DFT-HSE06 predicts that Mn5Ga2Ge (No. 119) (remark: not the ground state) has a volume of 16.5 Å^3/atom.
WC predicts that Pb5SnS6 (C2/m) has a volume of 25.7 Å^3/atom.